triclinic Ag₃ZnIn [P1̄, #2] | r2SCAN | density ρ: 9.45 g cm⁻³ | E_hull (compound itself excluded from the hull): 36 meV atom⁻¹ | E_coh per atom: 2.51 eV per atom | electronic DOS g(EF): 0.23 per eV per atom
tetragonal BeHgSn₂As₄ [I4̄2m, #121] | r²SCAN+rVV10 | density ρ: 6.27 g cm⁻³ | E_hull (compound itself excluded from the hull): 16 meV atom⁻¹ | E_coh per atom: 3.11 eV per atom
hexagonal Ti₂P [P6̄2m, #189] | r2SCAN | density ρ: 4.77 g cm⁻³ | E_hull (compound itself excluded from the hull): 13 meV atom⁻¹ | E_coh per atom: 5.40 eV per atom | electronic DOS g(EF): 0.90 per eV per atom [experiment: Ti2P (phase not stated): density = 4.67 g/cm³ (X-ray)]
Y2MgIr2 [Immm] | r2SCAN | density ρ: 9.32 g cm⁻³ | E_hull (compound itself excluded from the hull): -27 meV atom⁻¹ | E_coh per atom: 5.64 eV per atom | electronic DOS g(EF): 0.46 per eV per atom